| Crystal | System | Method | Remark | Thermochemical threshold energy at 0 K [eV] |
|---|---|---|---|---|
| gas-phase dissociative ionization e⁻ + Ir(acac)(C4H6) → Ir(acac)⁺ + 1,3-C4H6 + 2 e⁻ | acac: acetylacetonato, ligand: butadiene | PBE0-D3(BJ)//ωB97X-D3(BJ) | not checked against measurements; includes a large, rough spin-orbit shift | 11.02 |